Relaxed structures from a DFT study of interstitial Ag in Zn2SnO4 (P4122)

They can include metastable forms and reference structures, such as a clean host or a free molecule. Learned potentials proposed many of the starting structures, and made any amorphous part.

A periodic cell (AgO160Sn40Zn80, charge +3, atomic moments summing to 1.9 μB), relaxed in r2SCAN with forces of up to 0.11 eV/Å left:
281
Lattice="6.133 12.266 -8.6148 6.133 12.266 8.6148 12.266 -6.133 -8.6148" pbc="T T T"
O 18.364 7.698 -15.154
Zn 17.027 6.132 -15.078
O 16.833 3.212 -13.008
O 16.838 6.076 -12.983
O 16.829 9.327 -13.02
Sn 15.337 4.7 -12.927
O 13.839 6.079 -12.866
Zn 18.408 10.884 -12.929
O 13.838 9.342 -12.839
O 19.984 9.33 -12.843
Zn 16.838 7.687 -11.855
O 15.195 4.554 -10.86
O 15.205 10.686 -10.863
Zn 13.651 0.012 -10.777
Sn 13.706 3.066 -10.776
O 12.332 4.569 -10.829
Zn 13.643 6.138 -10.782
Sn 13.69 9.212 -10.772
Sn 19.834 9.192 -10.769
O 18.465 10.693 -10.832
O 12.286 10.77 -10.827
Zn 19.78 12.265 -10.766
O 12.333 1.562 -10.726
O 15.198 1.565 -10.699
O 12.312 7.731 -10.711
O 15.182 7.728 -10.697
O 18.456 7.695 -10.723
O 18.476 13.832 -10.707
O 21.342 13.833 -10.689
Zn 10.716 4.552 -9.7
Zn 16.834 4.568 -9.706
Zn 10.67 10.414 -9.684
Zn 16.875 10.698 -9.688
O 10.68 12.313 -8.855
O 13.842 0.047 -8.69
O 13.852 2.916 -8.708
O 13.831 6.187 -8.684
Zn 18.371 7.499 -8.656
O 7.739 9.055 -8.696
O 13.828 9.08 -8.712
O 7.704 12.305 -8.674
O 13.944 12.298 -8.657
O 19.978 12.324 -8.669
O 19.997 15.19 -8.7
Zn 12.25 -4.764 -8.629
O 10.711 0.048 -8.573
Zn 12.275 1.372 -8.623
Sn 15.343 1.427 -8.628
O 10.698 6.161 -8.557
O 16.812 6.188 -8.583
Sn 9.186 7.512 -8.595
Zn 12.268 7.463 -8.608
Sn 15.319 7.57 -8.632
O 16.886 12.312 -8.551
Sn 15.441 13.716 -8.613
Zn 18.451 13.664 -8.599
Sn 21.485 13.694 -8.619
O 10.696 2.913 -8.54
O 10.703 8.968 -8.487
O 16.803 9.068 -8.543
Ag 12.347 13.724 -8.543
O 16.866 15.22 -8.522
Zn 13.826 4.562 -7.554
Zn 19.951 10.709 -7.55
Zn 13.823 -1.529 -7.527
Zn 7.723 4.558 -7.547
Zn 7.691 10.681 -7.519
Zn 13.823 10.67 -7.501
Zn 19.972 16.838 -7.544
O 9.355 -4.558 -6.554
O 15.485 1.561 -6.556
O 15.449 7.72 -6.563
O 18.263 7.676 -6.58
O 15.491 13.86 -6.55
Sn 10.848 -3.073 -6.478
Zn 10.899 -0.002 -6.474
O 9.347 1.569 -6.549
O 12.218 1.555 -6.524
Sn 10.848 3.059 -6.473
Zn 10.909 6.117 -6.462
Zn 16.965 6.102 -6.495
O 6.089 7.71 -6.52
O 9.335 7.696 -6.531
O 12.217 7.692 -6.509
Sn 4.708 9.204 -6.465
Sn 16.935 9.207 -6.477
Zn 17.047 12.271 -6.45
O 9.379 13.778 -6.546
O 18.351 13.833 -6.508
O 21.621 13.839 -6.546
Zn 17.036 18.404 -6.461
O 9.344 -1.591 -6.398
O 12.213 -1.57 -6.411
O 9.356 4.55 -6.387
O 15.48 4.548 -6.389
O 6.109 4.59 -6.417
O 12.223 4.557 -6.415
Sn 10.835 9.17 -6.426
O 6.083 10.704 -6.406
O 9.369 10.703 -6.384
O 12.174 10.717 -6.438
O 15.468 10.7 -6.376
O 18.352 10.672 -6.381
O 12.193 13.804 -6.41
Sn 10.811 15.339 -6.42
Sn 16.993 15.348 -6.444
O 12.206 16.807 -6.414
O 15.485 16.827 -6.37
O 18.359 16.844 -6.402
O 21.615 16.824 -6.382
Zn 10.869 12.253 -6.347
Zn 7.696 1.55 -5.404
Zn 13.837 1.554 -5.398
Zn 7.689 7.68 -5.376
Zn 13.828 7.678 -5.38
Zn 7.672 13.814 -5.361
Zn 19.976 13.834 -5.396
Zn 19.976 19.941 -5.398
Zn 13.9 13.828 -5.333
O 4.569 3.255 -4.46
Zn 6.186 -1.428 -4.37
O 10.704 -0.069 -4.37
O 10.707 3.204 -4.403
O 16.837 3.2 -4.401
O 4.597 6.086 -4.362
O 10.725 6.072 -4.368
O 16.849 6.073 -4.373
O 10.694 9.335 -4.374
O 16.844 9.345 -4.401
O 16.814 12.222 -4.369
O 10.679 15.46 -4.374
O 16.828 15.476 -4.384
O 10.706 18.33 -4.372
O 16.84 18.344 -4.367
Sn 9.222 -1.456 -4.342
O 7.706 -0.078 -4.263
O 13.832 -0.06 -4.257
Zn 6.158 4.749 -4.313
Sn 9.227 4.707 -4.325
Zn 12.291 4.744 -4.317
Sn 15.345 4.691 -4.314
O 13.852 6.067 -4.256
Sn 9.192 10.817 -4.289
Sn 15.331 10.829 -4.303
Zn 6.13 10.888 -4.303
Zn 12.271 10.875 -4.287
Zn 18.365 10.921 -4.313
O 7.704 12.199 -4.254
O 10.698 12.19 -4.311
O 13.828 12.196 -4.258
O 19.947 12.183 -4.273
Sn 9.196 16.972 -4.294
Zn 12.272 17.022 -4.301
Sn 15.343 16.969 -4.299
Zn 18.41 17.023 -4.306
O 13.837 18.336 -4.254
O 7.74 3.194 -4.233
O 13.862 3.194 -4.231
O 7.712 6.061 -4.246
O 7.715 9.329 -4.222
O 13.845 9.338 -4.23
O 13.851 15.475 -4.224
O 19.985 15.467 -4.231
Zn 10.773 1.559 -3.27
Zn 4.586 7.71 -3.236
Zn 10.715 7.671 -3.218
Zn 16.839 7.691 -3.245
Zn 10.706 13.821 -3.196
Zn 16.845 13.834 -3.227
Zn 16.84 19.935 -3.234
Zn 10.71 19.956 -3.243
Zn 4.854 0.353 -2.294
O 2.934 4.532 -2.27
O 18.462 10.695 -2.257
Zn 7.756 -0.005 -2.182
Sn 7.646 3.092 -2.182
Sn 13.723 3.06 -2.16
O 6.219 4.528 -2.201
O 15.214 4.549 -2.246
O 9.102 4.567 -2.243
O 12.352 4.561 -2.219
Zn 7.522 6.136 -2.159
Zn 13.665 6.126 -2.16
Sn 13.703 9.19 -2.155
O 6.196 10.695 -2.205
O 9.051 10.684 -2.226
O 12.335 10.694 -2.202
O 15.198 10.681 -2.242
Zn 7.507 12.258 -2.151
Zn 13.648 12.259 -2.152
Sn 13.706 15.33 -2.151
O 9.056 16.818 -2.232
O 12.322 16.82 -2.216
O 15.194 16.823 -2.234
Zn 13.633 18.383 -2.156
O 2.961 1.524 -2.083
O 6.365 1.505 -2.07
O 9.134 1.599 -2.061
O 6.197 7.687 -2.098
O 9.065 7.705 -2.07
O 12.336 7.687 -2.1
O 15.208 7.711 -2.077
O 18.479 7.698 -2.114
Sn 7.565 9.192 -2.149
Sn 19.824 9.211 -2.15
O 9.051 13.834 -2.068
O 12.334 13.827 -2.102
O 15.194 13.837 -2.076
O 12.322 19.949 -2.099
O 15.207 19.982 -2.058
Sn 13.69 21.436 -2.144
Zn 4.582 4.591 -1.113
Zn 10.758 4.601 -1.085
Zn 16.839 4.564 -1.079
Zn 10.706 10.702 -1.098
Zn 16.836 10.708 -1.089
Zn 10.705 16.855 -1.095
O 1.601 2.937 -0.095
O 7.795 2.956 -0.072
O 7.71 6.189 -0.057
O 13.846 6.186 -0.062
O 7.715 9.054 -0.079
O 13.853 9.052 -0.086
O 13.836 12.319 -0.054
O 7.705 15.185 -0.074
O 13.843 15.178 -0.082
O 13.816 18.436 -0.063
Sn 3.019 1.433 0.029
O 4.57 6.17 0.048
O 16.846 6.186 0.042
Zn 6.136 7.502 -0.005
Zn 12.282 7.496 -0.008
Sn 9.21 7.568 -0.004
Sn 15.341 7.559 -0.007
O 7.694 12.329 -0.032
O 10.695 12.332 0.025
Zn 12.28 13.636 -0.021
Sn 9.188 13.7 -0.003
Sn 15.342 13.689 -0.006
Zn 12.266 19.769 0.003
O 4.535 2.915 0.098
O 10.708 6.198 0.062
O 4.568 9.051 0.075
O 10.696 9.067 0.076
O 16.844 9.051 0.064
O 10.677 15.186 0.057
O 10.71 18.449 0.055
O 10.708 21.322 0.08
Zn 7.712 4.625 1.115
Zn 7.681 10.695 1.061
Zn 13.839 10.698 1.054
Zn 4.757 6.13 2.149
O 6.081 7.685 2.09
O 9.344 7.725 2.069
O 12.224 7.706 2.095
Sn 4.71 9.189 2.145
Sn 10.848 9.189 2.131
Zn 10.906 12.248 2.061
O 9.362 13.834 2.12
O 12.187 13.822 2.102
Sn 10.872 15.384 2.087
Zn 10.914 18.42 2.149
O 3.196 4.531 2.243
O 6.084 10.699 2.216
O 9.371 10.717 2.229
O 12.205 10.717 2.206
O 9.341 16.835 2.206
Zn 7.553 13.75 3.076
Zn 7.692 7.665 3.213
O 10.716 9.351 4.214
Sn 9.174 10.752 4.274
Zn 6.123 10.881 4.301
O 7.761 12.229 4.348
Sn 9.216 17.016 4.269
O 7.698 9.314 4.391
O 10.63 12.23 4.416
O 7.909 15.296 4.396
Zn 9.649 13.959 4.575
O 6.205 10.687 6.394
O 9.079 10.666 6.361
Zn 7.471 12.24 6.469

A periodic cell (AgO160Sn40Zn80, charge +2, atomic moments summing to 0.9 μB), relaxed in r2SCAN:
281
Lattice="6.133 12.266 -8.6148 6.133 12.266 8.6148 12.266 -6.133 -8.6148" pbc="T T T"
O 18.313 7.73 -15.161
Zn 17.006 6.114 -15.084
O 16.826 3.22 -13.012
O 16.829 6.086 -12.99
Sn 15.33 4.71 -12.934
O 13.827 6.077 -12.86
O 16.782 9.328 -12.947
Zn 18.382 10.892 -12.864
O 13.821 9.338 -12.818
O 19.97 9.35 -12.842
Zn 16.828 7.666 -11.812
O 15.202 4.575 -10.858
Zn 13.694 0.076 -10.836
Sn 13.7 3.104 -10.787
O 12.32 4.584 -10.825
Zn 13.647 6.148 -10.765
Sn 19.831 9.191 -10.766
O 12.318 10.707 -10.813
O 15.176 10.689 -10.823
O 18.458 10.697 -10.818
Zn 19.785 12.265 -10.758
O 12.339 1.583 -10.704
O 15.219 1.63 -10.706
O 12.316 7.7 -10.706
O 15.184 7.712 -10.672
O 18.456 7.694 -10.711
Sn 13.683 9.199 -10.749
O 18.468 13.824 -10.71
O 21.327 13.839 -10.678
Zn 10.701 4.592 -9.7
Zn 16.851 4.612 -9.706
Zn 10.705 10.706 -9.692
Zn 16.835 10.708 -9.685
O 13.94 0.131 -8.735
O 13.855 2.971 -8.708
O 13.837 6.202 -8.663
O 7.715 9.069 -8.691
O 13.839 9.06 -8.685
O 13.845 12.328 -8.661
O 19.966 12.323 -8.664
O 19.976 15.188 -8.698
Zn 12.231 -4.822 -8.606
O 10.706 0.044 -8.586
Zn 12.269 1.491 -8.623
Sn 15.388 1.555 -8.641
O 10.7 6.192 -8.557
O 16.833 6.199 -8.551
Zn 12.263 7.509 -8.611
Zn 18.401 7.507 -8.612
Sn 9.204 7.572 -8.612
Sn 15.333 7.575 -8.604
O 10.741 12.342 -8.563
O 16.845 12.323 -8.556
O 7.708 12.361 -8.646
Zn 18.407 13.642 -8.611
Zn 12.304 13.661 -8.608
Sn 15.348 13.697 -8.606
Sn 21.466 13.697 -8.608
O 10.689 2.925 -8.536
O 10.69 9.069 -8.529
O 16.827 9.062 -8.526
O 16.83 15.191 -8.524
Ag 12.455 -1.531 -8.297
Zn 19.955 10.701 -7.553
Zn 7.694 4.578 -7.546
Zn 13.836 4.612 -7.52
Zn 7.696 10.705 -7.535
Zn 13.814 10.705 -7.546
Zn 19.95 16.833 -7.547
O 15.498 1.595 -6.566
O 12.204 1.55 -6.544
O 9.344 1.567 -6.548
Sn 10.841 3.076 -6.463
Zn 10.895 6.138 -6.464
Zn 17.028 6.138 -6.452
O 6.077 7.704 -6.514
O 9.345 7.715 -6.545
O 12.208 7.7 -6.517
O 15.482 7.714 -6.532
O 18.345 7.702 -6.506
Sn 4.703 9.202 -6.465
Sn 10.835 9.201 -6.46
Sn 16.973 9.198 -6.459
Zn 10.894 12.26 -6.454
Zn 17.03 12.269 -6.463
O 12.247 13.813 -6.523
O 15.492 13.838 -6.534
O 18.345 13.826 -6.503
O 21.61 13.839 -6.537
O 9.369 13.867 -6.542
Sn 16.98 15.336 -6.455
Zn 17.016 18.399 -6.462
Sn 10.717 -3.122 -6.376
Zn 10.79 0.057 -6.361
O 9.344 4.546 -6.388
O 12.217 4.566 -6.408
O 15.488 4.559 -6.373
O 6.071 10.711 -6.421
O 9.343 10.7 -6.385
O 12.208 10.702 -6.406
O 15.48 10.688 -6.392
O 18.344 10.702 -6.407
Sn 10.916 15.312 -6.393
O 12.264 16.833 -6.376
O 15.484 16.818 -6.371
O 18.345 16.838 -6.405
O 21.602 16.821 -6.386
O 9.276 -1.589 -6.338
O 12.057 -1.561 -6.272
Zn 13.835 1.546 -5.402
Zn 7.682 1.552 -5.384
Zn 7.7 7.695 -5.397
Zn 13.824 7.679 -5.395
Zn 7.686 13.846 -5.407
Zn 13.86 13.835 -5.373
Zn 19.966 13.835 -5.397
Zn 19.905 19.96 -5.36
O 4.551 3.206 -4.394
O 10.702 3.192 -4.4
O 16.833 3.209 -4.374
O 4.58 6.078 -4.36
O 10.712 6.069 -4.374
O 10.678 9.344 -4.394
O 16.841 9.364 -4.367
O 10.691 12.214 -4.364
O 16.826 15.474 -4.385
O 16.828 18.347 -4.361
Zn 6.12 -1.379 -4.3
Sn 9.165 -1.427 -4.266
O 10.68 -0.064 -4.308
O 13.828 -0.064 -4.26
Sn 9.218 4.696 -4.32
Zn 12.276 4.75 -4.309
Sn 15.336 4.699 -4.301
Zn 6.165 4.761 -4.348
O 7.723 6.077 -4.271
O 13.838 6.071 -4.253
O 16.837 6.08 -4.345
Sn 9.188 10.839 -4.315
Sn 15.306 10.833 -4.347
Zn 6.132 10.9 -4.317
Zn 12.249 10.897 -4.315
Zn 18.404 10.89 -4.342
O 7.693 12.223 -4.275
O 13.822 12.212 -4.266
O 16.845 12.18 -4.32
O 10.699 15.469 -4.346
Sn 9.201 16.968 -4.283
Zn 12.277 17.034 -4.267
Sn 15.333 16.971 -4.303
Zn 18.392 17.039 -4.311
O 10.704 18.347 -4.321
O 7.68 -0.045 -4.229
O 7.734 3.197 -4.238
O 13.856 3.193 -4.232
O 7.7 9.341 -4.228
O 13.832 9.33 -4.244
O 19.95 9.368 -4.229
O 19.959 12.199 -4.248
O 13.849 15.472 -4.215
O 19.979 15.476 -4.233
O 13.837 18.35 -4.241
Zn 4.601 7.711 -3.252
Zn 10.687 7.689 -3.253
Zn 4.605 1.554 -3.244
Zn 10.72 1.574 -3.205
Zn 16.837 7.691 -3.223
Zn 10.7 13.808 -3.209
Zn 16.844 13.835 -3.234
Zn 10.713 19.968 -3.196
Zn 16.839 19.963 -3.232
O 6.274 4.579 -2.273
O 15.091 10.697 -2.29
Sn 7.618 3.057 -2.17
Sn 13.704 3.058 -2.158
O 2.954 4.555 -2.245
O 9.093 4.551 -2.249
O 12.326 4.55 -2.216
O 15.19 4.555 -2.235
Zn 13.627 6.117 -2.158
Zn 7.569 6.153 -2.181
Sn 7.558 9.203 -2.157
Sn 13.64 9.177 -2.182
Sn 19.879 9.161 -2.196
O 6.189 10.706 -2.22
O 9.045 10.696 -2.244
O 12.291 10.694 -2.222
Zn 7.512 12.267 -2.16
Zn 13.598 12.267 -2.165
O 9.054 16.818 -2.223
O 12.335 16.836 -2.189
O 15.195 16.819 -2.234
Zn 7.496 0 -2.129
O 2.959 1.565 -2.068
O 6.196 1.598 -2.081
O 9.077 1.566 -2.061
O 6.189 7.687 -2.08
O 9.054 7.712 -2.075
O 12.296 7.672 -2.108
O 15.186 7.734 -2.073
O 18.462 7.72 -2.05
O 9.053 13.837 -2.068
O 12.324 13.834 -2.09
O 15.2 13.837 -2.069
Sn 13.703 15.333 -2.149
Zn 13.655 18.407 -2.143
O 12.332 19.971 -2.085
O 15.196 19.985 -2.065
Sn 13.701 21.47 -2.142
O 18.499 10.702 -2.004
Zn 4.715 4.565 -1.222
Zn 16.607 10.701 -1.19
Zn 10.727 4.573 -1.068
Zn 16.828 4.561 -1.079
Zn 10.684 10.71 -1.082
Zn 10.71 16.842 -1.072
O 7.721 2.93 -0.09
O 1.747 3.017 -0.119
O 7.692 6.187 -0.061
O 13.803 6.187 -0.066
O 7.708 9.061 -0.087
O 13.823 9.065 -0.105
O 7.696 12.323 -0.052
O 13.843 12.315 -0.059
O 7.706 15.188 -0.082
O 13.847 15.189 -0.079
Sn 3.112 1.422 0.01
O 4.475 6.116 0.05
O 16.797 6.192 0.049
Zn 6.151 7.497 0.006
Zn 12.241 7.516 0.001
Sn 9.195 7.569 0
Sn 15.29 7.558 -0.006
Zn 12.265 13.637 0.002
Sn 9.197 13.695 0.002
Sn 15.324 13.704 -0.005
O 13.837 18.463 -0.049
Zn 12.27 19.775 0.003
O 4.524 3.028 0.118
O 10.687 6.19 0.057
O 4.622 9.089 0.087
O 10.678 9.065 0.083
O 16.763 9.088 0.117
O 10.698 12.324 0.054
O 10.686 15.19 0.082
O 10.701 18.458 0.057
O 10.686 21.325 0.085
Zn 2.762 4.705 0.488
Zn 7.722 4.575 1.077
Zn 7.689 10.705 1.07
Zn 13.791 10.702 1.078
O 6.092 7.704 2.091
O 9.328 7.713 2.069
O 12.188 7.706 2.098
O 15.413 7.674 2.074
O 9.338 13.845 2.074
O 12.207 13.83 2.097
Sn 10.834 15.331 2.145
Zn 10.9 18.404 2.144
Zn 4.833 6.156 2.232
Sn 4.725 9.215 2.179
Sn 10.815 9.205 2.156
O 6.089 10.712 2.226
O 9.326 10.695 2.244
O 12.192 10.7 2.216
Zn 10.883 12.264 2.154
O 9.335 16.82 2.232
O 12.209 16.83 2.201
O 3.348 4.572 2.288
Zn 7.698 13.81 3.216
Zn 7.711 7.703 3.251
O 10.677 9.344 4.228
Sn 9.194 10.841 4.313
Zn 6.135 10.901 4.33
O 10.698 12.211 4.253
Sn 9.219 16.976 4.286
O 7.703 9.353 4.402
O 7.7 12.228 4.386
O 6.195 10.712 6.43
O 9.056 10.704 6.389
Zn 7.52 12.255 6.479

A periodic cell (AgO160Sn40Zn80, charge +4, atomic moments summing to 0.9 μB), relaxed in r2SCAN with forces of up to 0.11 eV/Å left:
281
Lattice="6.133 12.266 -8.6148 6.133 12.266 8.6148 12.266 -6.133 -8.6148" pbc="T T T"
O 18.358 7.703 -15.157
Zn 17.021 6.132 -15.077
O 16.826 3.213 -13.007
O 16.832 6.08 -12.983
O 16.82 9.333 -13.012
Sn 15.333 4.703 -12.926
O 13.839 6.086 -12.86
Zn 18.4 10.89 -12.928
O 19.983 9.331 -12.846
O 13.832 9.351 -12.83
Zn 16.833 7.685 -11.85
O 15.191 4.558 -10.857
Zn 13.649 0.015 -10.78
Sn 13.706 3.068 -10.774
O 12.332 4.572 -10.824
Zn 13.646 6.142 -10.778
Sn 13.684 9.216 -10.765
Sn 19.831 9.194 -10.77
O 15.192 10.704 -10.848
O 18.464 10.698 -10.834
O 12.284 10.785 -10.81
Zn 19.78 12.268 -10.771
O 12.333 1.564 -10.724
O 15.198 1.564 -10.698
O 12.305 7.738 -10.702
O 15.176 7.739 -10.692
O 18.454 7.699 -10.724
O 18.469 13.832 -10.705
O 21.334 13.83 -10.69
Zn 10.713 4.543 -9.704
Zn 16.831 4.573 -9.706
Zn 10.648 10.377 -9.695
Zn 16.878 10.699 -9.69
O 10.627 12.262 -8.847
O 13.839 0.047 -8.692
O 13.853 2.918 -8.706
O 13.826 6.197 -8.68
Zn 18.37 7.5 -8.658
O 7.727 9.046 -8.703
O 13.827 9.101 -8.706
O 7.669 12.297 -8.671
O 19.964 12.327 -8.67
O 19.992 15.189 -8.702
Zn 12.234 -4.759 -8.63
O 10.707 0.047 -8.574
Zn 12.271 1.373 -8.624
Sn 15.339 1.427 -8.628
O 10.688 6.151 -8.558
O 16.806 6.193 -8.583
Sn 9.172 7.5 -8.596
Zn 12.258 7.455 -8.606
Sn 15.317 7.578 -8.628
O 16.856 12.321 -8.557
O 13.867 12.387 -8.602
Zn 18.448 13.668 -8.599
Sn 21.48 13.694 -8.621
Sn 15.447 13.755 -8.612
O 10.691 2.907 -8.542
O 10.697 8.948 -8.486
O 16.802 9.075 -8.544
Ag 12.343 13.749 -8.523
O 16.894 15.227 -8.522
Zn 7.711 4.552 -7.555
Zn 13.823 4.563 -7.553
Zn 13.806 -1.526 -7.531
Zn 7.667 10.661 -7.521
Zn 13.808 10.675 -7.485
Zn 19.949 10.709 -7.549
Zn 19.973 16.841 -7.546
O 9.351 -4.555 -6.555
O 15.486 1.557 -6.558
O 15.446 7.729 -6.562
O 18.259 7.681 -6.582
O 9.382 13.782 -6.56
O 15.494 13.875 -6.553
Sn 10.837 -3.07 -6.472
Zn 10.893 -0.002 -6.475
O 9.34 1.565 -6.549
O 12.214 1.551 -6.525
Sn 10.844 3.053 -6.476
Zn 10.901 6.11 -6.467
Zn 16.963 6.105 -6.496
O 6.082 7.711 -6.522
O 9.324 7.688 -6.532
O 12.211 7.689 -6.51
Sn 4.699 9.203 -6.461
Sn 16.932 9.213 -6.479
O 12.211 13.783 -6.509
O 18.35 13.83 -6.511
O 21.614 13.837 -6.548
Zn 17.04 18.411 -6.457
O 9.333 -1.587 -6.393
O 12.206 -1.57 -6.408
O 9.345 4.541 -6.389
O 15.478 4.549 -6.391
O 6.106 4.587 -6.415
O 12.216 4.554 -6.417
Sn 10.82 9.159 -6.424
O 6.071 10.703 -6.403
O 9.348 10.69 -6.39
O 12.153 10.717 -6.447
O 15.461 10.712 -6.384
O 18.346 10.68 -6.384
Zn 10.82 12.227 -6.382
Zn 17.04 12.275 -6.448
Sn 10.797 15.341 -6.417
Sn 17.007 15.356 -6.435
O 12.203 16.793 -6.42
O 15.498 16.836 -6.366
O 21.61 16.825 -6.382
O 18.367 16.852 -6.396
Zn 7.693 1.552 -5.409
Zn 13.835 1.556 -5.401
Zn 7.676 7.683 -5.372
Zn 13.825 7.677 -5.382
Zn 7.66 13.816 -5.361
Zn 19.975 13.834 -5.392
Zn 19.975 19.943 -5.395
Zn 13.922 13.826 -5.332
O 4.571 3.251 -4.456
Zn 6.175 -1.431 -4.366
O 10.693 -0.065 -4.366
O 10.699 3.203 -4.405
O 16.831 3.197 -4.403
O 4.595 6.086 -4.359
O 10.722 6.074 -4.375
O 16.848 6.075 -4.374
O 10.687 9.337 -4.376
O 16.839 9.351 -4.403
O 16.808 12.225 -4.37
O 10.682 15.444 -4.386
O 16.828 15.477 -4.379
O 10.702 18.322 -4.379
O 16.839 18.345 -4.364
Sn 9.213 -1.45 -4.338
O 13.83 -0.061 -4.263
Zn 6.155 4.749 -4.317
Sn 9.225 4.71 -4.332
Zn 12.29 4.747 -4.323
Sn 15.342 4.691 -4.316
O 13.85 6.068 -4.258
Sn 9.185 10.817 -4.294
Sn 15.325 10.831 -4.308
Zn 6.123 10.891 -4.302
Zn 12.259 10.871 -4.296
Zn 18.361 10.925 -4.312
O 7.7 12.202 -4.259
O 10.692 12.197 -4.344
O 13.815 12.199 -4.275
O 19.947 12.181 -4.27
Sn 9.19 16.97 -4.297
Zn 12.271 17.023 -4.303
Sn 15.343 16.969 -4.297
Zn 18.411 17.031 -4.296
O 13.834 18.332 -4.261
O 7.689 -0.064 -4.243
O 7.73 3.183 -4.213
O 13.857 3.195 -4.234
O 7.708 6.059 -4.246
O 7.708 9.332 -4.222
O 13.838 9.343 -4.238
O 13.844 15.469 -4.236
O 19.981 15.469 -4.229
Zn 10.772 1.562 -3.272
Zn 4.584 7.713 -3.237
Zn 10.713 7.671 -3.22
Zn 16.836 7.694 -3.248
Zn 10.697 13.804 -3.199
Zn 16.844 13.833 -3.22
Zn 16.834 19.93 -3.226
Zn 10.701 19.952 -3.247
Zn 4.835 0.32 -2.272
O 2.943 4.528 -2.266
O 9.114 4.582 -2.25
O 18.465 10.694 -2.254
Zn 7.759 -0.003 -2.191
Sn 7.664 3.115 -2.168
Sn 13.719 3.061 -2.165
O 6.226 4.53 -2.201
O 15.21 4.549 -2.247
O 12.351 4.565 -2.227
Zn 13.665 6.129 -2.165
Zn 7.527 6.155 -2.167
Sn 13.698 9.192 -2.161
Sn 19.828 9.212 -2.152
O 6.193 10.702 -2.205
O 9.052 10.691 -2.232
O 12.329 10.695 -2.213
O 15.192 10.686 -2.246
Zn 7.507 12.262 -2.153
Zn 13.641 12.257 -2.155
Sn 13.698 15.322 -2.158
O 9.055 16.818 -2.238
O 12.317 16.815 -2.224
O 15.186 16.814 -2.237
Zn 13.628 18.379 -2.159
Sn 13.68 21.429 -2.152
O 2.963 1.518 -2.078
O 9.115 1.593 -2.058
O 6.195 7.693 -2.097
O 9.062 7.712 -2.072
O 12.334 7.688 -2.103
O 15.205 7.716 -2.08
O 18.477 7.704 -2.108
Sn 7.562 9.201 -2.15
O 9.047 13.835 -2.071
O 12.327 13.821 -2.11
O 15.187 13.832 -2.08
O 12.313 19.942 -2.105
O 15.199 19.977 -2.06
O 6.345 1.505 -1.923
Zn 4.59 4.619 -1.138
Zn 10.766 4.613 -1.089
Zn 16.833 4.565 -1.082
Zn 10.705 10.705 -1.099
Zn 16.834 10.71 -1.091
Zn 10.704 16.852 -1.096
O 1.632 2.939 -0.095
O 7.857 3.027 -0.077
O 7.703 6.205 -0.058
O 13.84 6.188 -0.065
O 7.715 9.061 -0.08
O 13.85 9.055 -0.09
O 13.829 12.317 -0.058
O 7.704 15.189 -0.076
O 13.837 15.173 -0.088
O 13.801 18.43 -0.068
Sn 3.001 1.401 0.023
O 4.569 6.164 0.049
O 16.837 6.186 0.041
Zn 6.131 7.515 -0.006
Zn 12.28 7.502 -0.01
Sn 9.21 7.579 -0.007
Sn 15.335 7.563 -0.009
O 7.692 12.332 -0.033
O 10.692 12.335 0.021
Zn 12.275 13.637 -0.024
Sn 9.185 13.702 -0.005
Sn 15.336 13.685 -0.007
Zn 12.257 19.772 0
O 4.619 2.847 0.083
O 10.707 6.203 0.062
O 4.569 9.047 0.073
O 10.7 9.071 0.077
O 16.846 9.052 0.066
O 10.676 15.187 0.058
O 10.703 18.448 0.052
O 10.702 21.321 0.079
Zn 7.724 4.659 1.13
Zn 7.679 10.7 1.061
Zn 13.832 10.699 1.052
Zn 4.759 6.134 2.15
O 6.079 7.684 2.087
O 9.345 7.729 2.068
O 12.226 7.711 2.095
Sn 4.707 9.191 2.144
Sn 10.848 9.192 2.136
Zn 10.905 12.247 2.053
O 9.361 13.831 2.122
O 12.184 13.82 2.102
Sn 10.868 15.381 2.088
Zn 10.912 18.419 2.148
O 3.193 4.522 2.228
O 6.081 10.7 2.213
O 9.372 10.722 2.232
O 12.205 10.72 2.212
O 9.34 16.836 2.206
Zn 7.549 13.75 3.073
Zn 7.692 7.667 3.211
O 10.713 9.352 4.221
Sn 9.168 10.752 4.275
Zn 6.119 10.881 4.295
O 7.76 12.233 4.35
Sn 9.216 17.014 4.267
O 7.692 9.313 4.385
O 10.633 12.231 4.437
O 7.911 15.293 4.398
Zn 9.644 13.953 4.572
O 6.195 10.682 6.388
O 9.066 10.661 6.359
Zn 7.451 12.237 6.465
